cubic diamond (carbon), substitutional Mo dopant (Mo_C), total spin moment of 2 μB in the 0 charge state and 1 μB in the -1 charge state by HSE06 hybrid DFT (remark: such energies were too low in their lab check) -> vertical emission energy for radiative electron capture at charge state 0 1.23 eV, E_abs for electron photoemission to the conduction band from q = -1 (vertical) 1.29 eV, vertical transition energy for radiative hole capture, initial charge state -1 4.01 eV, E_opt (vertical), hole photoionization to the valence band from charge 0 4.06 eV
Cl-capped Si(100)-(2×1) dimer surface, one Cl per dimer atom, after F substitution of 6.8 Cl per square nanometre, removal of one surface atom as SiF(g), periodic surface cell, 1.18 nm² in area by rev-vdW-DF2//r²SCAN+rVV10 (remark: not checked against measurements; an upper bound) -> ΔE_rem (minimum over sites found, any ligands supplied by the surface) 5.54 eV
BH3 on fluorinated α-Al2O3(0001), bridging F density 15.3 × 10¹⁴ cm⁻², not dissociated, surface concentration 0.73E14 cm-2 by rev-vdW-DF2//r²SCAN+rVV10 (remark: not checked against measurements; counts from the monomer, though the vapour can be largely dimers) -> adsorption energy E_ads (negative = exothermic) -0.18 eV
β-Si3N4(0001) with 6.0 NH2 and 6.0 NH per nm², reaction N-SiH2(NEt2)* + NH2 → N-SiH(NEt2)* + NH3 (hydrogen abstraction by a radical; following N-H* + SiH2(NEt2)2 → N-SiH2(NEt2)* + HNEt2; the grafted Si is bonded to one NH of the surface), 1.50 nm² cell by r²SCAN+rVV10 -> TS bond length of the new N-H bond 1.72 Å, TS bond length of the scissile Si-H bond 1.56 Å
gas-phase reaction MoO2Cl2(AsH3) → MoO2Cl2 + AsH3 by ωB97M-V//PBE0-D3(BJ) in PySCF (remark: this method missed its lab check) -> ΔH_diss(298 K) of the bond 10.7 kJ mol⁻¹
Al3 Ir1 (space group No. 194), paired Al and Ir vacancies by r2SCAN meta-GGA (remark: not checked against measurements; a lower path may exist; may not be converged with the cell's size; the crystal distorts easily, so it may depend on the cell) -> ΔVm (c axis) 2.9 Å^3, Vineyard attempt frequency along c 930 THz, absolute value of the imaginary vibrational frequency at the transition state for the jump along the c axis 2.2 THz
ThCr2Si2-type YIr2Si2, single-crystalline, specularity parameter p = 0, average over crystal orientations by r²SCAN with spin–orbit coupling + a Boltzmann size-effect model (remark: not checked against measurements; its bulk resistivity comes from a calculation that missed its lab check) -> thin-film resistivity at 295 K and 5 nm thickness 40.5 uOhm cm, thin-film resistivity at 295 K and 10 nm thickness 31.2 uOhm cm, thin-film resistivity at 295 K and 20 nm thickness 26.1 uOhm cm, thin-film resistivity at 295 K and 50 nm thickness 23.1 uOhm cm
pre-addition complex of MoOCl3 with NH3 en route to Mo(NH2)(OH)Cl3 in the gas phase, spin multiplicity 2 by ωB97X-D3(BJ) -> H-N bond length (bond that breaks during the reaction) 1.02 Å, Mayer bond index of the H-N bond that the reaction cleaves 0.96, r_Mo–N (bond formed during the reaction) 2.24 Å, Mayer bond order of the new Mo–N bond made by the reaction 0.47, r_H–O (bond formed during the reaction) 3.11 Å, Mayer bond order of the new H–O bond made by the reaction 0.00
exchange reaction Al(CH3)2Cl(g) + Si2H6(g) → AlH(CH3)Cl(g) + CH3SiH2SiH3(g) by PBE0-D3(BJ)//ωB97X-D3(BJ) (remark: not checked against measurements) -> reaction enthalpy ΔHr (298 K) 8.7 kJ mol⁻¹
second intermediate in the aqueous cleavage of the Si-N bond of Si(NH2)2(OH)-NHSiH3 (a cluster model of silicon nitride) by water (helped by ethylenediamine), 3 further explicit waters, etchant at 1 mol/L, associative path; at this point: adduct by ωB97M-V/SMD//B3LYP-D4 -> Wiberg index of the scissile Si–N bond to the leaving group 0.74, partial charge on the central Si from IAO population analysis 1.76 e, IAO partial charge of the leaving nitrogen atom -1.18 e
GaF3(01-12) (6-fold coordinated site), reaction Ga(CH3)3* → Ga vacancy + Ga(CH3)3(g) at a top Ga atom (originally bonded to 6 F), periodic surface cell, 2.01 nm² in area by rev-vdW-DF2//r²SCAN+rVV10 (remark: not checked against measurements; a state may be metastable) -> desorption energy of the etching product 2.59 eV
interstitial hydrogen near the interface between amorphous HfO2 and monolayer MoS2, 0.2 Å from interface 1 in a-HfO2, bonded to 1 O for q = +1 and to 1 Hf for q = -1 by r²SCAN+rVV10 (remark: one site in one model; one charge is only metastable; the same calculation in HSE06 missed its lab check) -> Fermi level at the +1/-1 charge-state crossover, relative to the monolayer MoS2 VBM 2.29 eV
Hf0.5Zr0.5O2 with the monoclinic P21/c structure and 3.12% cationic substitution by Si, 0 GPa, Zr16Hf15SiO64 quasirandom supercell, single configuration by HSE06 on r²SCAN+rVV10 geometries (remark: not checked against measurements) -> computed bandgap (counting any defect levels) 5.35 eV
ordered Ga0.125Al0.875N (space group No. 8), Ga-site Co (Co_Ga), atomically ordered alloy by HSE06 hybrid DFT (remark: this method missed its lab check on levels) -> zero-phonon line (ZPL) for electron capture at q = 0 3.19 eV, Franck–Condon relaxation energy on electron trapping by the 0 charge state 0.64 eV, ⟨ħω⟩ (e⁻ capture, initial q = 0) 90 meV, Huang–Rhys factor (lower bound) for electron capture in the 0 charge state 7.1, configuration-coordinate crossing-point barrier for electron capture by the 0 charge state 2.55 eV, photoluminescence peak energy for radiative recombination of a conduction-band electron with the defect in charge state 0 2.55 eV
clean Cu(111) surface, surface Cu atom (bonded to 9 Cu, and to Cl of the adsorbate; 0.1 Å above the adsorbate-free surface's top heavy atom; one of 6 alike) beside reacted InCl3 (split into ClIn (on Cu) and 2 × Cl (on Cu)), surface concentration Γ = 1.14 nm⁻² by r²SCAN+rVV10 (remark: other products may be lower) -> shortest Cu–Cu bond length 2.47 Å, longest Cu-Cu bond distance 2.60 Å, d(Cu–Cl_ads) 2.35 Å
amorphous In-Ga-Zn-O (In:Ga:Zn = 2:1:1), In atom (neighbours O at 2.06, 2.14, 2.21 and 2.30 Å; H at 1.78 Å; nearest metal In at 3.14 Å; 1.78 Å from the defect) at an O vacancy holding one H (charge -1; as H on metal; the missing O was bonded to 3 In and 1 Zn; nearest metals In at 2.0 Å, In at 2.1 Å, Zn at 2.3 Å, In at 2.5 Å and Zn at 3.3 Å) by r²SCAN ΔSCF (remark: not checked against measurements; a learned potential made the glass; it may ionize in a larger cell; metals trap two of the electrons, and in HSE06 such forms are almost never as stable as charge +1; includes a lasting rearrangement of the glass; without the cell's charged background, about 0.2 eV higher per unit of positive charge) -> core-electron binding energy shift ΔCEBE of In 3d from the In mean in the defect-free film -0.02 eV
germanium–lead neutral-atom pair in isolation, lowest state found, head-on (180° c.m. scattering), c.m. energies by scalar-relativistic ωB97M-V (remark: not checked against measurements; lacks spin-orbit coupling, which matters here) -> internuclear separation at closest approach for E = 1 eV 1.976 Å, internuclear separation at closest approach for E = 3 eV 1.864 Å, internuclear separation at closest approach for E = 10 eV 1.662 Å, internuclear separation at closest approach for E = 30 eV 1.433 Å, internuclear separation at closest approach for E = 100 eV 1.167 Å
clean Pt(111) surface, reaction Ru(chd)(CO)3 → Ru(chd)(CO)2* + CO* (Ru(chd)(CO)3 = tricarbonyl(1,3-cyclohexadiene)ruthenium), 1.07 nm² surface unit cell, gas-phase pressure of 10 Pa by transition-state theory on rev-vdW-DF2//r²SCAN+rVV10 (remark: this method missed its lab check on sticking probabilities; a lower path may exist; its electronic state is in doubt) -> lg(k_rev/s⁻¹), T = 250 °C 3.7, log10 of the reactive uptake coefficient at 250 °C 0.0
single Na atom on freestanding pristine monolayer GaSe by HSE06+rVV10 on r²SCAN+rVV10 geometries (remark: not checked against measurements) -> activation energy for penetration of the sheet from the site where it lands 1.51 eV
amorphous TiO2 with 4.1 OH/nm², reaction [C6H6N]* + MoO2Cl2 → Cl* + [C6H6N]MoO2Cl at a full inhibitor layer of aniline (bound by aniline + OH* → C6H6N* + H2O; 2.7 per nm²), 1.46 nm² of surface per supercell by rev-vdW-DF2//r²SCAN+rVV10 (remark: not checked against measurements; one patch of a glass that a learned potential made) -> reaction energy with the products still adsorbed, referenced to the separated reactants -0.86 eV, overall reaction energy, separated reactants to separated products -0.14 eV
NiCl2(10-14) facet, reaction Ni(SCH3)* + Cl* → Ni vacancy + NiCl(SCH3)(g) at a top Ni atom (originally bonded to 5 Cl), periodic surface cell, 1.44 nm² in area by HSE06-D3(BJ)//r²SCAN+rVV10 (remark: not checked against measurements) -> desorption energy of the etching product 3.70 eV
nickel (space group No. 225), Ag solute atom at the (111) surface, unreconstructed stepped (332) surface, 11.3 Å wide terraces, close-packed B steps with triangular microfacets, one first-layer Ni at the terrace center replaced by Ag every 7.3 Å parallel to the step by DFT (PBEsol) (remark: converged only to about 0.04 eV) -> work function change relative to the clean surface -0.03 eV
the aqueous cleavage of the Si-C bond of Si(OH)F2-CH3 (a cluster model of a low-k organosilicate) by acid hydrolysis with H3O⁺, 3 further explicit waters, etchant at 1 mol/L, associative path by LC-ωPBE-D3(BJ)/SMD//B3LYP-D4 (remark: this method missed its lab check; probably too high, as the hydronium must stay beside the bond) -> ΔG‡(25 °C, largest rise from reactants or any earlier minimum) 188.3 kJ mol⁻¹, log10 of the Eyring rate constant per bond (s⁻¹) at 25 °C and 1 M etchant -20.2
amorphous In-Ga-Zn-O (In:Ga:Zn = 1:1:4), Ga atom (bonded to 4 O; 3.43 Å from the defect) at an O vacancy holding two H (charge +2; as one H on metal and a hydroxyl; the missing O was bonded to 2 Ga and 1 Zn; nearest metals Ga at 1.8 Å, Zn at 1.9 Å, Ga at 2.0 Å, Ga at 3.2 Å and Ga at 3.4 Å) by r2SCAN meta-GGA (remark: not checked against measurements; a learned potential made the glass; without the cell's charged background, about 0.2 eV higher per unit of positive charge; with the core hole its sign may differ) -> initial-state ΔBE(Ga 1s) vs. the Ga mean in the defect-free film 0.61 eV, initial-state contribution to the Ga 1s binding energy shift, referenced to the same atom with no defect present 0.27 eV